- Al2 S6 Zn3 [R3, No. 146]: r2SCAN modulus of elasticity in shear 30 GPa, elastic modulus 76 GPa
- Al1 Cd1 In1 Se4 [I-4, No. 82]: AFQMC on the volume (with the RPA's size correction) AFQMC bulk modulus 35.6 GPa, AFQMC equilibrium volume 27.09 Å3/atom, AFQMC volume correction -3.3 %
- Ag2 S1 Se2 Sn1(100) [Cmc2_1, No. 36]: r2SCAN surface energy σ 0.14 J/m^2
- half-Heusler ScAuSn: r²SCAN with spin-orbit coupling r²SCAN single-axis weight of the spin polarisation at the bottom of the conduction band 50 %, overall weight of one spin axis in the CB-edge spin texture with the r2SCAN meta-GGA 33 %, valley splitting energy at the top of the valence band with the r2SCAN meta-GGA 0.000 meV
- ZnAs2 [I41/amd]: r²SCAN+rVV10 B0 67 GPa [expt.: ZnAs2 (P21/c): bulk modulus = 56 GPa]
- Bi2 S5 Sn2(0001) [P-3m1, No. 164]: r²SCAN+rVV10 surface energy σ 0.14 J/m^2
- Ge2 O6 Sn1 [P4_2/mnm, No. 136]: r2SCAN crystallographic density Dx 6.51 g cm⁻³, cohesive energy of the solid 4.92 eV atom⁻¹
- Be1 Ca2 N2 [C2/m, No. 12]: HSE06 computed direct band gap 2.27 eV
- α-SnS [Pnma, No. 62]: rev-vdW-DF2 net magnetic moment μ 0.00 μ_B/atom
- 1T-GeS2 [P-3m1, No. 164]: AFQMC on cohesion (with the RPA's size correction) auxiliary-field QMC cohesive energy E_coh 3.617 eV atom⁻¹, relative correlation contribution to the cohesive energy 57 % [expt.: GeS2 (phase not stated): cohesive energy = 3.63 eV per atom (heats of formation)]
- Au1 F4 K1 [I4/mcm, No. 140]: HSE06 computed band-gap energy 4.60 eV
- Li2 O7 S2 [Pnma, No. 62]: r2SCAN B0 39 GPa